crystal, symmetry, theory, σ_abs/V for a small spherical nanoparticle in water at λ = 400–700 nm [μm²/μm³], σ_abs/V for a small spherical nanoparticle in water at λ = 700–1350 nm [μm²/μm³]
Cs2YCd3F12, R-3m, r2SCAN meta-GGA, 3.3, 4.0
Zn4Al3, C2/m, r2SCAN meta-GGA, 4.2, 1.5
Nb4RhC2, Cmcm, r2SCAN meta-GGA, 13, 3.9
BaCu2Sn, P63/mmc, r2SCAN meta-GGA, 24, 5.5
CrSbS2, R-3m, r2SCAN meta-GGA, 17, 8.9
Ca2NiRh4B4, Fmmm, r2SCAN meta-GGA, 18, 3.7
Cu2AgAu3, P4/mmm, r2SCAN meta-GGA, 31, 1.1
dhcp Gd, P63/mmc, r2SCAN meta-GGA, 19, 6.0
EuPd3B, Pm-3m, r2SCAN meta-GGA, 21, 9.6
La2Pd4AlGe3, P-4m2, r2SCAN meta-GGA, 25, 7.0
TiZnAl, P-6m2, r2SCAN meta-GGA, 14, 6.0
LaCu2Zn, Pnma, r2SCAN meta-GGA, 18, 5.4